Calculated properties

Sr2Cd3I10 (R-3m) was studied in HSE06+D3, where its calculated band gap equals 3.4 eV.